First-principles data

Task: estimate the SCAN result for Sc6BiSbPS3 [C2, monoclinic] (remark: doubtful: it includes the strain energy of another functional's geometry).
Answer: energy of mixing from Sc6Bi2PS3 and Sc6Sb2PS3 in the C2/m structure 0.590 meV/atom